Computed values

- TiCp2Cl2 adsorbed on α-cristobalite SiO2(101) with 4.9 single silanols per nm², 0.61 intact molecules per nm²: ωB97M-V//r2SCAN+rVV10 (remark: the same calculation in r2SCAN+rVV10 missed its lab check) electronic adsorption energy ΔE_ads, exothermic negative -1.02 eV
- CH3NH2 adsorbed on C49 TiSi2(021) with Si termination (a < c < b setting): rev-vdW-DF2 (remark: this method missed its lab check) adsorbate binding energy (negative = attractive) -1.01 eV, E_f [CH4(g)/NH3(g)/H2(g) reference] 0.03 eV
- TaCl5/α-Al2O3(0001) (clean surface), 0.73 intact molecules per nm²: rev-vdW-DF2//r2SCAN+rVV10 (remark: not checked against measurements) electronic adsorption energy ΔE_ads, exothermic negative -2.69 eV
- Ni(EtCp)2 adsorbed on Ni-terminated δ-Ni2Si(100) (axes b < a < c): RPBE//rev-vdW-DF2 (remark: the same calculation in rev-vdW-DF2 missed its lab check) adsorbate binding energy (negative = attractive) -0.35 eV, formation energy E_f with respect to solid nickel and gaseous CH4 and H2 16.66 eV
- RuO4 adsorbed on bare InP(110), coverage 0.68 per nm², intact: ωB97M-V//r2SCAN+rVV10 (remark: the same calculation in r2SCAN+rVV10 missed its lab check; partly dissociated, with a bond stretched by over 18%; at best metastable, as a reacted form is lower in r2SCAN+rVV10) electronic adsorption energy ΔE_ads, exothermic negative -4.40 eV
- H2O adsorbed on fluorinated β-Ga2O3(010), with 2.9 terminal F and 8.7 bridging F per nm², coverage 0.73 per nm², intact: RPA+rSE@PBEsol//r2SCAN+rVV10 (remark: not checked against measurements; the surface is metastable, as it has a lower form) electronic adsorption energy ΔE_ads, exothermic negative -1.59 eV
- Cl2 adsorbed on Si(100)-(2×1), with one NH2 and one H on each dimer, and every NH2 on the same side of the row, coverage 0.85 per nm², intact: HSE06-D3//r2SCAN+rVV10 (remark: not checked against measurements; at best metastable, as a reacted form is lower in r2SCAN+rVV10) electronic adsorption energy ΔE_ads, exothermic negative -0.52 eV
- MoOCl2(ads) on Si-terminated t-MoSi2(112) (O precoverage = 12.1 nm⁻²), 1.24 nm² of surface per periodic cell: r2SCAN+rVV10//rev-vdW-DF2 (remark: the same calculation in rev-vdW-DF2 missed its lab check on clean surfaces; the surface itself rearranges; the layer rearranges into a higher form than its reference, and a lower one may exist; an adsorbed state may be short-lived; the layer has a lower arrangement that the search missed; may include a further rebuilding of the surface) adsorbate binding energy (negative = attractive) -1.66 eV, change in E_ads with respect to the pristine surface (positive = less strongly bound) 2.66 eV
- adsorbed H2O2 on a fluorinated monoclinic HfO2 (-111) surface carrying 18.3 F atoms per nm², 0.76 intact molecules per nm²: r2SCAN+rVV10 (remark: not checked against measurements; the surface is metastable, as it has a lower form; a bond of the surface opens) electronic adsorption energy ΔE_ads, exothermic negative -1.12 eV
- SiCl4/Ge(110):H, with each top-layer Ge bonded to a single H, 0.74 intact molecules per nm²: r2SCAN+rVV10 (remark: not checked against measurements) electronic adsorption energy ΔE_ads, exothermic negative -0.30 eV
- trisilylamine adsorbed on β-Si3N4(0001) with 6.0 NH2 and 6.0 NH per nm², 0.67 intact molecules per nm²: rev-vdW-DF2//r2SCAN+rVV10 (remark: not checked against measurements) electronic adsorption energy ΔE_ads, exothermic negative -0.40 eV
- H2O adsorbed on Rh(111) precovered with 6.0 Cl per nm², 1.01 nm² cell: r2SCAN+rVV10//rev-vdW-DF2 (remark: the same calculation in rev-vdW-DF2 missed its lab check on clean surfaces; the slab's lower magnetic state isn't used) adsorbate binding energy (negative = attractive) -0.84 eV, change in E_ads with respect to the pristine surface (positive = less strongly bound) -0.20 eV
- N2 adsorbed on Ru(0001) with an F precoverage of 11.8 nm⁻², 1.02 nm² of surface per periodic cell: r2SCAN+rVV10//rev-vdW-DF2 (remark: the same calculation in rev-vdW-DF2 missed its lab check on clean surfaces) adsorbate binding energy (negative = attractive) -0.36 eV, change in E_ads with respect to the pristine surface (positive = less strongly bound) 0.48 eV
- benzotriazole adsorbed on Ir(111), with a quarter layer of O in fcc hollows (2×2), 0.98 intact molecules per nm²: r2SCAN+rVV10 (remark: not checked against measurements) electronic adsorption energy ΔE_ads, exothermic negative -1.89 eV
- H2O2 adsorbed on a free sheet of graphene, coverage 0.77 per nm², intact: r2SCAN+rVV10 electronic adsorption energy ΔE_ads, exothermic negative -0.21 eV
- HI on Al-terminated Al3Ta(110): rev-vdW-DF2 (remark: this method missed its lab check; some starts fell apart, so it may be short-lived) adsorbate binding energy (negative = attractive) -0.33 eV
- hydroxylated monoclinic ZrO2(-111) (4.5 bridging OH per nm²) with adsorbed HF, 0.75 intact molecules per nm²: RPA@PBEsol//r2SCAN+rVV10 (remark: not checked against measurements; at best metastable, as a reacted form is lower in r2SCAN+rVV10) electronic adsorption energy ΔE_ads, exothermic negative -0.71 eV
- H2O adsorbed on zinc-blende ZnS(110), with one H2S for each top Zn, a third of them split into SH and H, 0.82 intact molecules per nm²: r2SCAN+rVV10 (remark: not checked against measurements; the surface is metastable, as it has a lower form) electronic adsorption energy ΔE_ads, exothermic negative -0.51 eV
- MoO2Cl2 adsorbed on a bare Si0.5Ge0.5(100) slab, p(2×2), dimers buckled, 0.82 intact molecules per nm²: RPBE-D3//r2SCAN+rVV10 (remark: the same calculation in r2SCAN+rVV10 missed its lab check; one random arrangement of the alloy; at best metastable, as a reacted form is lower in r2SCAN+rVV10) electronic adsorption energy ΔE_ads, exothermic negative -1.65 eV
- Si2Cl6 on H-terminated 4H-SiC(0001), all top-layer Si dangling bonds capped by H, 1.02 intact molecules per nm²: r2SCAN+rVV10 (remark: not checked against measurements) electronic adsorption energy ΔE_ads, exothermic negative -0.35 eV
- Al[iPrNC(CH3)NiPr](C2H5)2 on the (110) face of NiAl exposing both Al and Ni atoms, iPr-amd: N,N'-diisopropylacetamidinate: r2SCAN+rVV10//rev-vdW-DF2 (remark: the same calculation in rev-vdW-DF2 missed its lab check) adsorbate binding energy (negative = attractive) -0.99 eV, reaction energy to form it from solid aluminum and gaseous CH4, NH3 and H2 8.41 eV
- atomic Cl adsorbed on GaAs(110), with one OH on each top Ga and one H on each top As, coverage 0.74 per nm²: r2SCAN+rVV10 (remark: not checked against measurements; a bond of the surface opens) electronic adsorption energy ΔE_ads, exothermic negative -2.53 eV, E_ad referenced to 0.5 Cl2 -1.23 eV
- RuF4 on Al-terminated RuAl(100) with a preadsorbed CH3 density of 5.6 × 10¹⁴ cm⁻², 1.07 nm² of surface per periodic cell: r2SCAN+rVV10//rev-vdW-DF2 (remark: the same calculation in rev-vdW-DF2 missed its lab check on clean surfaces; the layer rearranges into a higher form than its reference, and a lower one may exist) adsorbate binding energy (negative = attractive) -7.23 eV, change in E_ads with respect to the pristine surface (positive = less strongly bound) 1.26 eV
- SiH3OC(CH3)(CHC(CH3)(O)) adsorbed on Ni(111): r2SCAN+rVV10//rev-vdW-DF2 (remark: the same calculation in rev-vdW-DF2 missed its lab check; a lower, chelated state may have been missed; some starts fell apart, so it may be short-lived) adsorbate binding energy (negative = attractive) -0.98 eV, formation energy relative to CH4(g), H2O(g), SiH4(g) and H2(g) 4.85 eV